DFT results

Within TASK, an In-site vacancy near the interface of HfO2 atop In-terminated InAs(001) (3.5 Å into the InAs from interface 2, the lower cation-terminated (001) face of InAs against HfO2, at a site bonded to 4 As) (remark: one site in one model; a metastable level in HSE06; a nearby site is lower; a lower state of another sort isn't counted; the same calculation in HSE06 missed its lab check) is found to have a (-2/-3) charge transition level above the VBM of InAs of 0.26 eV.
a V_O–H complex near the interface of Al2O3 with In-terminated InAs(001) (0.4 Å into the amorphous Al2O3 from interface 1, the upper cation-terminated (001) face of InAs against Al2O3) was studied in HISS (remark: one site in one model; one charge is only metastable; the same calculation in HSE06 missed its lab check), where its (0/-1) charge transition level above the VBM of InAs equals 1.27 eV.